## tetragonal Ti2Co2Pt2ZnAl (P-4m2, No. 115)
r²SCAN results
CIELAB lightness L*: 77
CIE a*: -1
b* value: -1
CIELAB chroma: 2

## monoclinic NaZnAsS3 (P21/m, No. 11)
r2SCAN+rVV10 results
formation energy: -0.7 eV atom⁻¹

## trigonal aluminum vanadium oxide Al4V2O9 (P-3c1, No. 165)
r2SCAN+U results
density ρ: 4.31 g/cm^3

## (VO)3(AsO4)2·2H2O (P-1)
r2SCAN+U results
net spin moment: 0.1 Bohr magnetons per atom

## YNi2B2 (C2/c)
r²SCAN results
C46: -18.7 GPa

## tetragonal SrTiIr intermetallic (P4/nmm, No. 129)
r²SCAN results
net spin moment: 0.0 Bohr magnetons per atom

## trigonal chromium tungsten molybdenum oxide CrWMoO6 (P-31c, No. 163)
r2SCAN+U results
Pugh's ratio B/G: 1.96
longitudinal speed of sound: 6.83 km/s
S-wave velocity VS: 3.76 km/s
average sound speed v_avg: 4.19 km/s
Debye characteristic temperature: 559 K
minimum lattice thermal conductivity: 1.6 W/m-K

## Sc4HfNi5 (P4/mmm)
r²SCAN results
C11: 194 GPa
C12: 89.6 GPa
C13: 87.4 GPa
C33: 188 GPa
C44: 50.0 GPa
C66: 52.4 GPa

## Ti5Ir6Al (Immm)
r²SCAN results
resistivity × MFP, worst axis: 54.0 ×10⁻¹⁶ Ω m²

## trigonal ordered LiBr0.8Cl0.2 (P3m1, No. 156)
r²SCAN results
volume: 24 Å³/atom

## orthorhombic nickel ruthenium germanide NiRuGe2 (Pmc21, No. 26)
r²SCAN results
400–700 nm absorption cross section per volume of a sphere in water in the small-particle limit: 11 μm²/μm³
700–1350 nm absorption cross section per volume of a sphere in water in the small-particle limit: 3.6 μm²/μm³

## BaAs (C2/m)
r2SCAN+rVV10 shifted to the HSE06 gap results
refractive index nb at 589 nm: 3.03
principal refractive index at 589 nm (axis nearly normal to the ab plane): 3.13
refractive index at 589 nm in a direction 4° from the a axis: 3.57

## Rb2SiAs2 (Ibam)
r²SCAN results
r2SCAN Eg w/o SOC: 1.35 eV

## tetragonal scandium silver arsenide ScAgAs2 (P4/nmm, No. 129)
r²SCAN results
spectral position of the reflectivity minimum: 470 nm
reflectivity at the dip wavelength: 46 %

## trigonal CuRhTeO6 (P-31c, No. 163)
r²SCAN results
local magnetic moment on Cu: 0.77 μ_B
local magnetic moment on Rh: 0.42 μ_B
local magnetic moment on O: 0.12 μ_B

## Ni14GeSb (P4/mmm)
r²SCAN results
electron occupation of the 5s subshell per antimony atom: 1.6
EF-referenced center of mass of the occupied Sb 5s partial DOS: -11.22 eV
electron occupation of the 5p subshell per antimony atom: 3.6
EF-referenced center of mass of the occupied Sb 5p partial DOS: -5.56 eV